First-principles data

Calculations on orthorhombic PdSiS [Pca2_1] with hybrid DFT (HSE06) yield a computed band gap of 0.90 eV.

With DFT (PBEsol), we obtain for MAX-phase Hf2SnN a bulk modulus of 163 GPa.

Calculations on the (102) surface of Mg2ZnBeTe4 [I-4] with DFT (r2SCAN) yield a surface energy of 0.36 J/m².

Calculations on orthorhombic AgCr2F7 [Pnma] with DFT (r2SCAN) yield a volume of 12.6 Å³ per atom.

With DFT (r2SCAN), we obtain for Cu as a dilute alloying solute in tetragonal TiFe3Co2N [P4/mmm] a heat of solution of Cu of 0.42 eV, a heat of solution of Cu at saturation of 0.42 eV, a change of volume by one atom of Cu of -0.3 Å³ and an excess of the heat at saturation over that from the element of 0.00 eV.

Calculations on tetragonal TlAuS2 [P4/mbm] with hybrid DFT (HSE06) yield a computed least direct gap of 1.43 eV, a computed band gap with spin-orbit coupling of 0.71 eV, a density of 7.47 g/cm³ and an energy above competing phases of 45 meV/atom.

With DFT (r2SCAN), we obtain for orthorhombic Bi2Ni9Se2S6 [Pmmm] a density of 7.30 g/cm³, an energy above competing phases of 50 meV/atom, a cohesive energy of 4.01 eV/atom and a states at Fermi level of 0.31 per eV per atom.

Calculations on trigonal KLiCuPO4 [P3_2] with DFT (r2SCAN) yield a bulk modulus of 59 GPa.

Calculations on trigonal SrBiSbO6 [P312] with the study of doping limits (r2SCAN, against HSE06's band edges) yield a p-type doping limit above the valence-band top of 1.70 eV and a n-type doping limit below the conduction-band bottom of -0.84 eV.

With hybrid DFT (HSE06), we obtain for rhombohedral Mg8Zn3O11 [R-3m] a computed band gap of 5.11 eV.

Calculations on hexagonal Y5ZnSb3 [P6_3/mcm] with r2SCAN+rVV10 yield a bulk modulus of 72 GPa.

Calculations on rhombohedral MgGa2S4 [R-3m] with HSE06+D3 yield a net magnetic moment of 0.00 μB per atom.

With DFT (r2SCAN), we obtain for trigonal Tm2ZrN3 [P-3m1] a formation energy of -2.10 eV per atom.

Calculations on trigonal Hf4TlGaPbN2 (0001) [P3m1] with DFT (r2SCAN) (remark: on the Tl side of (0001), next to Tl) yield a barrier to splitting gaseous H2 in r2SCAN of 1.5 eV, an energy of H2's fragments side by side in r2SCAN of 0.98 eV and a transition-state energy for splitting H2 in r2SCAN of 1.50 eV.

Calculations on monoclinic Rb2HfO2(O2) [C2/c] with DFT (r2SCAN) yield a density of 5.47 g/cm³, an energy above competing phases of 20 meV/atom and a cohesive energy of 5.09 eV/atom.

With DFT (r2SCAN), we obtain for tetragonal Nd3PmPa4O16 [P-4m2] a shear modulus of 73 GPa and a Young's modulus of 197 GPa.

With DFT (r2SCAN), we obtain for triclinic Hf6Zr4SnO21 [P-1] a volume of 12.1 Å³ per atom.

With r2SCAN+rVV10, we obtain for tetragonal Ag2ZnSiTe4 [I-42m] a net magnetic moment of 0.00 μB per atom.

With DFT (r2SCAN), we obtain for trigonal Ti3B4F2 [P-3m1] a bulk modulus of 82 GPa.

Calculations on α-RhBi4 (110) with r2SCAN+rVV10 yield a surface energy of 0.60 J/m².

Calculations on rhombohedral LiCrF6 [R-3] with r2SCAN+U yield a volume of 11.6 Å³ per atom.

With DFT (r2SCAN), we obtain for the (100) surface of Zr3Ni6Si2 [Im-3m] a surface energy of 2.29 J/m².

With DFT (r2SCAN), we obtain for tetragonal GaN [P4_2/mnm] a computed band gap of 2.34 eV. When GaN (wurtzite, P63mc) is measured, the band gap is 3.4 eV (at Γ).

Calculations on tetragonal SrLaAlO4 (110) [I4mm] with DFT (r2SCAN) yield an ionization potential of 5.60 eV.